crystal, space group, functional, remark, result
Rh2Ta9S6, P-62m, DFT (r2SCAN), -, imaginary dielectric function ε2 (interband only) at 3 eV 15; imaginary dielectric function ε2 (interband only) at 5 eV 10
monoclinic ClCrO₄Pr, C2/m, r2SCAN shifted to the HSE06 gap, -, static index of refraction (electronic only) 2.03; ε∞ 4.14; optical constant n at 589 nm 2.12; long-wavelength birefringence 0.164; double refraction for 589 nm light 0.190; Abbe number 14
monoclinic CsS₄SbSi, P2₁/m, r2SCAN+rVV10, -, VB1–VB2 splitting 0.15 eV
monoclinic AlCa₂Sn₂, C2/m, DFT (r2SCAN), -, formation energy from the elements -0.56 eV per atom
rhombohedral Br₆LiMn₂Na, R3, r2SCAN+U+rVV10, -, formation energy from the elements -1.42 eV per atom
cubic CdMg₃Se₄, P-43m, r2SCAN+rVV10, -, Cd 4d orbital occupancy per atom 10; mean energy of the filled cadmium 4d states measured from the valence band edge -7.30 eV; Se 4p orbital occupancy per atom 5.4; mean energy of the filled selenium 4p states measured from the valence band edge -1.49 eV
tetragonal CrFeGa₂Rh₄, P4/mmm, r2SCAN+SOC, -, MAE/V 1.20 MJ/m³; magnetic anisotropy energy (MAE) 0.41 meV per magnetic atom; magnetic anisotropy field HK 3.5 T; magnetic hardness parameter √(K/(μ₀M_s²)) 1.42; theoretical maximum energy product 149 kJ/m³; spin-only magnetisation 0.87 T
monoclinic C₁₂H₁₄Cl₂, P2₁/c, r2SCAN+rVV10, -, average QTAIM atomic volume of C 9.1 Å^3; average QTAIM atomic volume of H 6.4 Å^3; average QTAIM atomic volume of Cl 28.4 Å^3
monoclinic Br₆CrK₂Sn, P2₁/c, r2SCAN+U+rVV10, -, energy separation between the spin-up and spin-down valence band maxima 1.34 eV; absolute difference between majority- and minority-spin CBM energies 1.58 eV
tetragonal GaP₂Pd₇Te₂, I4/mmm, DFT (r2SCAN), -, optical reflectivity R at 450 nm 65 %; optical reflectivity R at 550 nm 70 %; optical reflectivity R at 633 nm 69 %; optical reflectivity R at 650 nm 69 %
monoclinic Br₂Cl₂Li₆Se, C2/m, r2SCAN+SOC, -, hole-band spin splitting 0.00 meV; spin-splitting coefficient αVB 0.00 eV Å; conduction-electron spin splitting 0.00 meV; linear spin-splitting coefficient of the conduction band 0.00 eV Å
double perovskite Ca₂GaNbO₆, -, r2SCAN shifted to the HSE06 gap, -, static index of refraction (electronic only) 2.05; ε∞ 4.22; optical constant n at 589 nm 2.10; long-wavelength birefringence 0.013; double refraction for 589 nm light 0.015; Abbe number 32
tetragonal Pt₆ScY, P4/mmm, DFT (r2SCAN), -, bulk modulus B 200 GPa
monoclinic MnS₄V₂, C2/m, DFT (r2SCAN), -, magnitude of CQ(V) 3.52 MHz; position of the highest-frequency peak in the vanadium NQR spectrum 0.735 MHz
orthorhombic CoCu₁₄In, Amm2, DFT (r2SCAN), -, Co 3d PDOS at EF (states/eV/Co atom) 0.86; Cu 3d PDOS at EF (states/eV/Cu atom) 0.093; In 5s PDOS at EF (states/eV/In atom) 0.085; In 5p PDOS at EF (states/eV/In atom) 0.34
tetragonal BPd₂RhY, P4/mmm, DFT (r2SCAN), "metallic, and in good metals electrons carry most of the heat", K/μ 6.64; longitudinal acoustic velocity 4.72 km/s; shear-wave speed cs 1.67 km/s; Debye sound velocity vD 1.90 km/s; Debye temperature 228 K; minimum lattice thermal conductivity κ_min 0.73 W/(m·K)